DFT results

Within Boltzmann equation in r2SCAN, O9 Si4 Sr1 (P321) is found to have a relative coherence contribution to the lattice thermal conductivity at room temperature (BTE, r2SCAN) of 17.09 % and a mean relative phonon linewidth at room temperature (BTE, r2SCAN) of 1.05 %.
Within Boltzmann equation in r2SCAN, YInO3 (P63cm) is found to have a relative coherence contribution to the lattice thermal conductivity at room temperature (BTE, r2SCAN) of 4.37 %, a ratio of κL in the most conductive direction to that in the least conductive at room temperature (Boltzmann transport, r²SCAN) of 1.10, a smallest principal value of the lattice thermal conductivity tensor at room temperature from the Boltzmann transport equation with r²SCAN of 12.12 W/(m·K), a mean relative phonon linewidth at room temperature (BTE, r2SCAN) of 1.76 % and an orientationally averaged κ_lat at room temperature from r2SCAN of 12.52 W/(m·K).
Ba1 O3 Sr2 (P-3m1) was studied in Boltzmann equation in r2SCAN, where its relative coherence contribution to the lattice thermal conductivity at room temperature (BTE, r2SCAN) equals 6.23 %, its ratio of κL in the most conductive direction to that in the least conductive at room temperature (Boltzmann transport, r²SCAN) equals 1.02, its smallest principal value of the lattice thermal conductivity tensor at room temperature calculated with the r²SCAN functional equals 4.16 W/(m·K), its mean relative phonon linewidth at room temperature (BTE, r2SCAN) equals 3.79 % and its isotropic average of the lattice thermal conductivity tensor at room temperature (Boltzmann transport, r2SCAN meta-GGA) equals 4.21 W/(m·K).
Within Boltzmann equation in r2SCAN+rVV10, Be1 Cu2 Ge1 Te4 (I-4) is found to have a relative coherence contribution to the lattice thermal conductivity at room temperature (BTE, r2SCAN) of 0.47 %, a ratio of κL in the most conductive direction to that in the least conductive at room temperature (Boltzmann transport, r²SCAN) of 1.09, a smallest principal value of the lattice thermal conductivity tensor at room temperature from the Boltzmann transport equation with r²SCAN of 11.86 W/(m·K), a mean relative phonon linewidth at room temperature (BTE, r2SCAN) of 0.97 % and an isotropic average of the lattice thermal conductivity tensor at room temperature (Boltzmann transport, r2SCAN meta-GGA) of 12.57 W/(m·K).
Within Boltzmann equation in r2SCAN, Li4Ge3SiO10 (P1) is found to have a relative coherence contribution to the lattice thermal conductivity at room temperature (BTE, r2SCAN) of 3.13 %, a ratio of κL in the most conductive direction to that in the least conductive at room temperature (Boltzmann transport, r²SCAN) of 1.43, a smallest principal value of the lattice thermal conductivity tensor at room temperature from the Boltzmann transport equation with r²SCAN of 7.93 W/(m·K), a mean relative phonon linewidth at room temperature (BTE, r2SCAN) of 1.52 % and an orientationally averaged κ_lat at room temperature from r2SCAN of 9.4 W/(m·K).
Ca1 Lu2 O4 (Pnma) was studied in Boltzmann equation in r2SCAN, where its relative coherence contribution to the lattice thermal conductivity at room temperature (BTE, r2SCAN) equals 14.94 %, its ratio of κL in the most conductive direction to that in the least conductive at room temperature (Boltzmann transport, r²SCAN) equals 2.61, its smallest principal value of the lattice thermal conductivity tensor at room temperature from the Boltzmann transport equation with r²SCAN equals 2.02 W/(m·K), its mean relative phonon linewidth at room temperature (BTE, r2SCAN) equals 3.80 % and its orientationally averaged κ_lat at room temperature from r2SCAN equals 3.1 W/(m·K).
Be1 Cu2 Sn1 Te4 (I-4) was studied in Boltzmann equation in r2SCAN+rVV10, where its relative coherence contribution to the lattice thermal conductivity at room temperature (BTE, r2SCAN) equals 0.58 %, its ratio of κL in the most conductive direction to that in the least conductive at room temperature (Boltzmann transport, r²SCAN) equals 1.17, its smallest principal value of the lattice thermal conductivity tensor at room temperature from the Boltzmann transport equation with r²SCAN equals 8.34 W/(m·K), its mean relative phonon linewidth at room temperature (BTE, r2SCAN) equals 1.04 % and its isotropic average of the lattice thermal conductivity tensor at room temperature (Boltzmann transport, r2SCAN meta-GGA) equals 9.31 W/(m·K).
Mg3ZnSe4 (P-43m) was studied in Boltzmann equation in r2SCAN, where its relative coherence contribution to the lattice thermal conductivity at room temperature (BTE, r2SCAN) equals 1.01 %, its ratio of κL in the most conductive direction to that in the least conductive at room temperature (Boltzmann transport, r²SCAN) equals 1.00, its smallest principal value of the lattice thermal conductivity tensor at room temperature from the Boltzmann transport equation with r²SCAN equals 16.15 W/(m·K), its mean relative phonon linewidth at room temperature (BTE, r2SCAN) equals 0.75 %, its isotropic average of the lattice thermal conductivity tensor at room temperature (Boltzmann transport, r2SCAN meta-GGA) equals 16.15 W/(m·K) and its isotropically averaged lattice contribution to the thermal conductivity for a crystallite size of 20 nm at room temperature (DFT, r2SCAN) equals 3.66 W/(m·K).
C1 Ga3 N3 Si1 (Pm) was studied in Boltzmann equation in r2SCAN, where its relative coherence contribution to the lattice thermal conductivity at room temperature (BTE, r2SCAN) equals 0.06 %, its ratio of κL in the most conductive direction to that in the least conductive at room temperature (Boltzmann transport, r²SCAN) equals 1.26, its smallest principal value of the lattice thermal conductivity tensor at room temperature from the Boltzmann transport equation with r²SCAN equals 120.88 W/(m·K), its mean relative phonon linewidth at room temperature (BTE, r2SCAN) equals 0.29 % and its orientationally averaged κ_lat at room temperature from r2SCAN equals 133.26 W/(m·K).
Sn(PO4)F (Pnma) was studied in Boltzmann equation in r2SCAN, where its relative coherence contribution to the lattice thermal conductivity at room temperature (BTE, r2SCAN) equals 10.00 %, its mean relative phonon linewidth at room temperature (BTE, r2SCAN) equals 3.60 % and its orientationally averaged κ_lat at room temperature from r2SCAN equals 3.97 W/(m·K).
delafossite YCuO2 (R-3m) was studied in Boltzmann equation in r2SCAN, where its relative coherence contribution to the lattice thermal conductivity at room temperature (BTE, r2SCAN) equals 0.48 %, its ratio of κL in the most conductive direction to that in the least conductive at room temperature (Boltzmann transport, r²SCAN) equals 1.38, its smallest principal value of the lattice thermal conductivity tensor at room temperature from the Boltzmann transport equation with r²SCAN equals 18.04 W/(m·K), its mean relative phonon linewidth at room temperature (BTE, r2SCAN) equals 1.76 % and its orientationally averaged κ_lat at room temperature from r2SCAN equals 20.3 W/(m·K).
Within Boltzmann equation in r2SCAN, zinc blende Ge0.5Si0.5 is found to have a relative coherence contribution to the lattice thermal conductivity at room temperature (BTE, r2SCAN) of 0.22 %, a ratio of κL in the most conductive direction to that in the least conductive at room temperature (Boltzmann transport, r²SCAN) of 1.00, a smallest principal value of the lattice thermal conductivity tensor at room temperature from the Boltzmann transport equation with r²SCAN of 135.01 W/(m·K), a mean relative phonon linewidth at room temperature (BTE, r2SCAN) of 0.16 % and an orientationally averaged κ_lat at room temperature from r2SCAN of 135.01 W/(m·K).
Within Boltzmann equation in r2SCAN, SrTa2O6 (Pnma) is found to have a relative coherence contribution to the lattice thermal conductivity at room temperature (BTE, r2SCAN) of 10.85 % and a mean relative phonon linewidth at room temperature (BTE, r2SCAN) of 2.05 %.
Within Boltzmann equation in r2SCAN, Cu2CdGeTe2Se2 (C2) is found to have a relative coherence contribution to the lattice thermal conductivity at room temperature (BTE, r2SCAN) of 2.11 %, a ratio of the largest to the smallest principal lattice thermal conductivity at room temperature calculated with r2SCAN of 1.2, a smallest principal value of the lattice thermal conductivity tensor at room temperature calculated with the r²SCAN functional of 3.52 W/(m·K), an average frequency-normalised phonon broadening at room temperature at the r2SCAN level of 2.5 % and an isotropic average of the lattice thermal conductivity tensor at room temperature (Boltzmann transport, r2SCAN meta-GGA) of 3.87 W/(m·K).
Within Boltzmann equation in r2SCAN, In2 O5 Ti1 (Pnma) is found to have a relative coherence contribution to the lattice thermal conductivity at room temperature (BTE, r2SCAN) of 15.29 %, a ratio of the largest to the smallest principal lattice thermal conductivity at room temperature calculated with r2SCAN of 1.31, a smallest principal value of the lattice thermal conductivity tensor at room temperature calculated with the r²SCAN functional of 4.49 W/(m·K), an average frequency-normalised phonon broadening at room temperature at the r2SCAN level of 3.5 % and an isotropic average of the lattice thermal conductivity tensor at room temperature (Boltzmann transport, r2SCAN meta-GGA) of 5.23 W/(m·K).
Within Boltzmann equation in r2SCAN+rVV10, MgZnS2 (P-4m2) is found to have a relative coherence contribution to the lattice thermal conductivity at room temperature (BTE, r2SCAN) of 0.54 %, a ratio of κL in the most conductive direction to that in the least conductive at room temperature (Boltzmann transport, r²SCAN) of 1.24, a smallest principal value of the lattice thermal conductivity tensor at room temperature from the Boltzmann transport equation with r²SCAN of 15.45 W/(m·K), a mean relative phonon linewidth at room temperature (BTE, r2SCAN) of 1.01 % and an average κ_lat (r2SCAN+vdW, 300 K) of 17.9 W/(m·K).